First-principles data

DFT-HSE06 predicts that tetragonal Ba2O6TiZr (space group P4mm, #99) has a computed least direct gap of 4.02 eV and a density of 6.12 g/cm³.
r2SCAN+U predicts that trigonal Co2CuNaO4 (space group P-3m1, #164) has a computed least direct gap of 2.08 eV.